Calculated properties

When Bi1 K1 S4 Ti1 (Pmma) is calculated with r2SCAN+rVV10, the volume is 27 Å³ per atom.
We ran r2SCAN+U+rVV10 on V2O2(SO4)3 (C2) and found that its theoretical band gap E<sub>g</sub> is 1.9 eV.
When Rb1 Se4 Sn1 V1 (P2<sub>1</sub>) is calculated with r2SCAN+rVV10, the density ρ is 4.47 g/cm^3, the energy relative to competing phases is 75 meV/atom and the E<sub>coh</sub> is 3.71 eV atom⁻¹.
We ran DFT (r2SCAN) on F2 O4 S1 Sr2 (I-42m) and found that its density ρ is 3.75 g/cm^3 and its E<sub>coh</sub> is 5.11 eV atom⁻¹.
When Ge1 Ni1 Ti1 (Pnma) is calculated with DFT (r2SCAN), the bulk modulus K is 172 GPa.
We ran DFT-PBE on cesium hexachloroantimonate(V) (CsSbCl<sub>6</sub>) (R-3) and found that its volume is 35 Å³ per atom.
When K2CrF4 (I4/mmm) is calculated with DFT (r2SCAN), the theoretical band gap E<sub>g</sub> is 0.0 eV.
We ran r2SCAN+rVV10 on thallium cyanamide (Tl<sub>2</sub>CN<sub>2</sub>) (C2/m) and found that its volume is 21 Å³ per atom.
When Mg1 Sb5 Zr3 (P6<sub>3</sub>/mcm) is calculated with DFT (r2SCAN), the total magnetic moment per atom is 0.0 Bohr magnetons per atom.
We ran DFT-PBE on Cr2 N4 W1 (Fd-3m) and found that its ΔE<sub>f</sub> is -0.4 eV atom⁻¹.
When Mn1 Ti3 (Pm-3n) is calculated with DFT-PBEsol, the total magnetic moment per atom is 0.0 Bohr magnetons per atom.
We ran hybrid DFT (HSE06) on Ba1 Ca2 Mg1 O8 Si2 (P-3) and found that its theoretical minimum direct band gap is 7.05 eV, its density ρ is 4.07 g/cm^3 and its energy relative to competing phases is 12 meV/atom.
We ran DFT (r2SCAN) on C5 W3 Zr2 (P6<sub>3</sub>/mmc) and found that its ΔE<sub>f</sub> is -0.4 eV atom⁻¹.
We ran HSEsol on BaGa2GeSe6 (P1) and found that its volume is 26 Å³ per atom.
When elpasolite Rb<sub>2</sub>KAlF<sub>6</sub> (Fm-3m) is calculated with DFT-PBE, the volume is 17 Å³ per atom.
We ran r2SCAN+rVV10 on Be1 Cl1 H1 (P2<sub>1</sub>/c) and found that its ΔE<sub>f</sub> is -0.9 eV atom⁻¹.